DFT results

crystal	space group	case	method	remark	result	experiment
the aqueous cleavage of the Si-O bond of SiF2-O in the ring SiF2O(SiH2O)2 (a cluster model of strained SiO2) by F⁻	-	3 further explicit waters, etchant at 1 mol/L, associative path	r2SCAN-D4/SMD//B3LYP-D4	this method missed its lab check; the change with temperature is unreliable	base-10 logarithm of the per-bond Eyring rate in s⁻¹ at 80 °C and an etchant concentration of 1 mol L⁻¹ 8.8	-
gaseous GeCl3(OMe)⁻	-	doublet, anion of: trichloro(methoxy)germane	ωB97X-D3(BJ)	-	maximum Hirshfeld spin population ρ_s(Cl) 0.23; Hirshfeld spin population on the methoxy ligand 0.04	-
CH₂CCHC on a ScSi(010) surface terminated by both Sc and Si atoms (indexed with c < a < b)	-	-	rev-vdW-DF2	this method missed its lab check	ΔE_f [CH₄(g)/H₂(g) reference] 4.85 eV	-
gaseous ZnMe(OAc)⁻	-	doublet, anion of: (acetato)(methyl)zinc	ωB97X-D3(BJ)	the ion is at best metastable	Zn partial atomic charge (Hirshfeld) 0.03 e; charge on the methyl ligand from Hirshfeld population analysis -0.41 e; Hirshfeld charge on the acetato ligand -0.62 e; Zn Hirshfeld spin population 0.76; Hirshfeld-partitioned spin population of the methyl fragment 0.15; Hirshfeld spin population on the acetato ligand 0.09	-
amorphous InGaZnO4 of low density (5.24 g/cm³)	-	In atom (bonded to 5 O; 3.71 Å from the defect) at an O vacancy holding one H (charge +1; as H on metal; the missing O was bonded to 1 Ga and 2 Zn; nearest metals Ga at 1.9 Å, Zn at 2.1 Å, Zn at 2.2 Å, Zn at 3.0 Å and Ga at 3.0 Å)	LAK on r2SCAN geometries	such values missed their lab check, which had only other elements; a learned potential made the glass; includes a lasting rearrangement of the glass	¹¹⁵In quadrupole coupling C_Q (eQV_zz/h) 137 MHz	-
the aqueous equilibrium [VOCl(H2O)4]⁺ ⇌ [VOCl(OH)(H2O)2] + H2O + H⁺	-	-	PBE0-D3(BJ)/SMD//B3LYP-D4 with no outer waters and a literature proton hydration energy	the same calculation in ωB97M-V/SMD missed its lab check; the method's mean absolute error on like measurements is 4.1 log units	acid dissociation constant (pKa) at 25 °C 1.2	-
gas-phase EI fragmentation OCH₃ + e⁻ → [CH₃]⁺ + O + 2e⁻	-	parent molecule: methoxy radical	CCSD(T)//ωB97X-D3(BJ)	not checked against measurements	thermochemical threshold E_th(0 K) 13.57 eV	-
Si-C bond breaking in the Si(CH₂SiH₃)(OH)₂-CH₂SiH₃ model cluster for SiC or SiCO (etchant: HF, solvent: water)	-	3 further explicit waters, etchant at 1 mol/L, dissociative path	PBE0-D3(BJ)/SMD//B3LYP-D4	this method missed its lab check	ΔG‡ at 25 °C (maximum rise in G from the reactants or any prior minimum) 143.3 kJ mol⁻¹; base-10 logarithm of the per-bond Eyring rate in s⁻¹ at 25 °C and an etchant concentration of 1 mol L⁻¹ -12.3	-
Y-substituted wurtzite Al₀.₆₇Sc₀.₃₃N (16.7% cation-site substitution)	-	(0001) film at +2% biaxial strain, one quasi-random Al24Sc16Y8N48 cell	r2SCAN+rVV10	not checked against measurements	low-frequency dielectric constant for E ⊥ c, clamped cell 11.02; ε_∥(0) for E ∥ c at fixed strain 18.51	-
NiSi2	-	B step (close-packed, with a triangular microfacet) on the (111) surface, fluorite structure, unreconstructed, terrace ending in a whole Si-Ni-Si layer, one layer high, from the vicinal (110) surface with terraces 4.4 Å wide, second lowest-energy edge termination in PBEsol at midway chemical potentials, whose least coordinated atom is Ni with 4 neighbours, with 1 fewer Si atom per period than the crystal and its terraces would have	r2SCAN+rVV10 on rescaled PBEsol geometries	this method missed its lab check	step energy per repeat unit at the midpoint of the pure-element chemical potential limits 1292 meV; formation energy per unit length of step edge (chemical potentials centered between the pure-element bounds) 340.0 meV/Å; step formation energy per period in the Ni-rich limit (μ_Ni of pure Ni) 1021 meV; step formation energy per period in the Si-rich limit (μ_Si of pure Si) 1564 meV	-
spinel cobalt(II,III) oxide	-	-	RPBE//rev-vdW-DF2	not checked against measurements; open d shells are described poorly without a U	E_f -0.86 eV atom⁻¹	formation enthalpy -891.19 kJ/mol (spinel, 298.15 K)
gaseous TiCl2(NH2)2	-	name: diamidodichlorotitanium	binary-encounter-Bethe (BEB) theory on Hartree-Fock orbitals with an ωB97M-V threshold	not checked against measurements; Hartree-Fock's electronic state may differ from DFT's	rate coefficient for ionization by electron impact (Maxwell–Boltzmann distribution, k_BT_e = 2 eV) 2.6e-16 m³/s; rate coefficient for ionization by electron impact (Maxwell–Boltzmann distribution, k_BT_e = 3 eV) 2.4e-15 m³/s; rate coefficient for ionization by electron impact (Maxwell–Boltzmann distribution, k_BT_e = 5 eV) 1.7e-14 m³/s; rate coefficient for ionization by electron impact (Maxwell–Boltzmann distribution, k_BT_e = 10 eV) 9.6e-14 m³/s	-
amorphous In-Ga-Zn oxide (In:Ga:Zn = 3:1:1)	-	O atom (bonded to 2 In and 1 Ga at 1.82 to 2.09 Å), defect-free, quenched sample 4	r2SCAN with semicore states	such values missed their lab check; a learned potential made the glass	¹⁷O quadrupolar coupling constant C_Q 5.27 MHz	-
the aqueous cleavage of the Ge-N bond of Ge(OH)3-NHGe(OH)3 (a cluster model of the oxidised surface of a nitride of Ge) by HF2⁻	-	3 further explicit waters, etchant at 1 mol/L, associative path	ωB97M-V/SMD//B3LYP-D4	this method missed its lab check	G_rel of the reactant complex (RC) at 25 °C, with the infinitely separated reactants set to zero 21.1 kJ mol⁻¹; ΔG of the first intermediate (adduct) vs. separated reactants at 25 °C -2.9 kJ mol⁻¹; ΔG‡(TS2, H transfer) measured from the separated reactants at 25 °C 22.8 kJ mol⁻¹; Gibbs free energy change from the separated reactants to the second intermediate, an adduct, at 25 °C -21.5 kJ mol⁻¹; G_rel of the 3rd TS (Ge-N bond-breaking step, T = 25 °C, zero at isolated reactants) 6.1 kJ mol⁻¹; Gibbs free energy of the product complex relative to the separated reactants at 25 °C -12.2 kJ mol⁻¹	-
first saddle point on the reaction path for Si–O bond rupture by NH₃ in water-solvated Si(OSiH₃)₂F-OSiH₃ (cluster model for SiO₂)	-	3 further explicit waters, etchant at 1 mol/L, associative path; at this point: Si-N forms	B3LYP-D4/C-PCM	-	internuclear distance of the scissile Si–O bond to the leaving group 1.635 Å; imaginary frequency (absolute value) 160 cm⁻¹; length of the partially formed Si-N bond 2.499 Å; ∠(incoming group···central atom–leaving group) 78 °	-
a-SiO₂ surface, OH coverage 4.1 nm⁻²	-	reaction OH* + MeSO3H → O3SMe* + H2O (surface group's replacement), 1.45 nm² cell	transition-state theory on ωB97M-V//r2SCAN+rVV10	not checked against measurements; one patch of a glass that a learned potential made	log10 of the rate coefficient in s⁻¹ for crossing the barrier out of the adsorbed state at 400 °C 4.4	-
gaseous PtO(OH)2	-	name: dihydroxooxoplatinum	ωB97M-V//ωB97X-D3(BJ)	-	triplet energy relative to the singlet (without ZPE) 0.37 eV	-
gas-phase reaction IrCl(CO)2 + SiH4 → IrH(CO)2 + SiH3Cl	-	-	ωB97M-V//PBE0-D3(BJ)	not checked against measurements	enthalpy of reaction at 298 K 27.2 kJ mol⁻¹; free energy change ΔG for the reaction at 298 K, 1 bar 20 kJ mol⁻¹; free energy change ΔG for the reaction at 500 K, 1 bar 15 kJ mol⁻¹; free energy change ΔG for the reaction at 700 K, 1 bar 9 kJ mol⁻¹	-
hydroxylated α-Al2O3(0001), with 15.3 bridging OH per nm²	-	band of the umbrella of CH3 bonded to C (2 modes per cell) at the reacting site after the step O-H* + Hf(MeCp)2Me(OMe) → O-Hf(MeCp)2(OMe)* + CH4, 1.4 nm² cell	r2SCAN+rVV10	not checked against measurements; the product may have lower forms	out-of-plane IR intensity per cell 0.2 km/mol	-
Al₃Sc (scandium trialuminide)	Pm3̄m	helium interstitial defect, under 1 bar of He, if no compound forms	RPBE on rescaled r2SCAN geometries	not checked against measurements	log10 of the helium solubility (atoms per host atom) at 100 °C -47.5; log10 of the helium solubility (atoms per host atom) at 400 °C -29.4; log10 of the helium solubility (atoms per host atom) at 800 °C -21.0	-
wurtzite aluminum nitride	P6₃mc	germanium dopant on an aluminum site, charge -1, no free-carrier scattering, 1e20 defects/cm³, averaged over directions	r2SCAN + T-matrix and Boltzmann transport	this method missed its lab check on dopants that give free carriers; the defect's scattering is probably a little low	loss of lattice thermal conductivity (LTC) at 300 K 69 %; defect-induced thermal resistivity at 300 K 6.6 m K/kW	-
diamond cubic silicon	Fd3̄m	tellurium substitutional, charge +2, no free-carrier scattering, 1e20 defects/cm³	HSE06 (partly with r2SCAN force constants) + T-matrix and Boltzmann transport	the same calculation in r2SCAN missed its lab check on dopants that give free carriers	average mass-only phonon-defect scattering rate at 1 THz 0.39 ns⁻¹; average mass-only phonon-defect scattering rate at 1.5 THz 2.8 ns⁻¹; average mass-only phonon-defect scattering rate at 2 THz 16 ns⁻¹; average mass-only phonon-defect scattering rate at 3 THz 330 ns⁻¹; average mass-only phonon-defect scattering rate at 4 THz 87 ns⁻¹; average mass-only phonon-defect scattering rate at 6 THz 63 ns⁻¹	-
amorphous In-Ga-Zn oxide (In:Ga:Zn = 10:1:1)	-	Ga atom (bonded to 4 O; 2.69 Å from the defect) at interstitial H (charge +1; as a hydroxyl; nearest metals In at 2.6 Å, In at 2.6 Å, Ga at 2.7 Å, In at 3.1 Å and Zn at 3.2 Å)	DFT (r2SCAN)	such values missed their lab check; a learned potential made the glass	C_Q(⁷¹Ga) 9.9 MHz; quadrupolar asymmetry 0.52	-
perovskite BaCeO3	-	stress-free, space group Pnma, pseudocubic axes a ≤ b ≤ c, single domain at 0 K and fixed strain	DFT (PBEsol)	-	static relative permittivity ε_r (lowest principal value) 26.2; intermediate principal value of the static permittivity tensor 28.5; maximum principal static relative permittivity 28.7	-
4H-silicon carbide	P6₃mc	silicon vacancy adjacent to a carbon vacancy, 4H polytype, charge -1, spin 1/2, on the quasi-cubic site of C and the quasi-cubic site of Si, about Cs symmetry	hybrid DFT (HSE06)	-	total net spin on carbon atoms 0.97 electrons; total net spin on silicon atoms 0.03 electrons	-
aqueous cleavage of the Si-B bond of SiH2(OH)-BH3⁻ (a cluster model of boron-doped silicon) by OH⁻	-	3 further explicit waters, etchant at 1 mol/L, direct path with no adduct	LC-ωPBE-D3(BJ)/SMD//B3LYP-D4	this method missed its lab check; continuum solvation is poor at so high a charge	G_rel of the reactant complex (RC) at 25 °C, with the infinitely separated reactants set to zero 29.1 kJ mol⁻¹; Gibbs free energy change from the isolated reactants to the first transition state, which involves hydrogen transfer, at 25 °C 160.0 kJ mol⁻¹; relative Gibbs energy of the intermediate (bond unbroken, 25 °C, separated reactants = 0) 83.6 kJ mol⁻¹; Gibbs energy of the second transition state relative to the separated reactants (Si-O forms, Si-B breaks and H transfer, 25 °C) 99.5 kJ/mol; Gibbs free energy of the product complex relative to the separated reactants at 25 °C -86.1 kJ mol⁻¹	-
Hf₀.₅Zr₀.₅O₂:(Sc,Ta) in the polar Pca2₁ phase, on 3.12% and 3.12% of cation sites respectively	-	stress-free, one quasi-random Hf15Zr15ScTaO64 cell	HSE06 on r2SCAN+rVV10 geometries	not checked against measurements	calculated bandgap energy (counting any defect levels) 5.33 eV	-
reaction 6 RuSi(s) + Si3H8(g) → 3 Ru2Si3(s) + 4 H2(g)	-	-	rev-vdW-DF2	not checked against measurements	reaction energy (electronic) -2.63 eV; Gibbs free energy change at 200 °C for gaseous reactants and products each at 1 bar -3.98 eV; Gibbs free energy change at 300 °C for gaseous reactants and products each at 1 bar -4.23 eV; Gibbs free energy change at 400 °C for gaseous reactants and products each at 1 bar -4.49 eV	-
t-ZrO₂ (space group P42/nmc) with 6.25% Al on cation sites, 1.56% compensating V_O and 1.56% uncompensated V_O, each per O site	-	stress-free, one quasi-random Zr30Al2O62 cell	hybrid DFT (HSE06)	not checked against measurements	pseudocubic short-axis length 5.051 Å; intermediate pseudocubic lattice parameter 5.055 Å; longest pseudocubic axis 5.184 Å	-
a-Si₃N₄ surface bearing 4.3 NH₂ groups and 4.3 NH groups per nm²	-	reaction [C2H2N3]* + MoCl5 → Cl* + [C2H2N3]MoCl4 at a full inhibitor layer of 1,2,4-triazole (bound by triazole + NH2* → C2H2N3* + NH3; 3.4 per nm²), 1.16 nm² cell	optB88-vdW//r2SCAN+rVV10	not checked against measurements; from a constrained structure, not a true saddle; its edge-sharing tetrahedra may be unusually reactive; one patch of a glass that a learned potential made; the slab has a lower form	apparent barrier (transition state vs. separated reactants) 0.80 eV; E_TS − E_IS, with the adsorbed state as initial state (IS) 2.37 eV	-
formation of the GaBr⁺/I⁻ ion pair in electron collisions with free GaBrI molecules	-	-	r2SCAN-D4//ωB97X-D3(BJ)	not checked against measurements	thermochemical threshold E_th(0 K) 7.72 eV	-
loss of one O atom from adsorbed RuO(C₆H₆) to the Ru(101̄1) surface, leaving Ru(C₆H₆)* and O*	-	-	rev-vdW-DF2	this method missed its lab check; close to its periodic image, so may depend on the cell's size	barrier height from the adsorbed reactant to the transition state 0.32 eV	-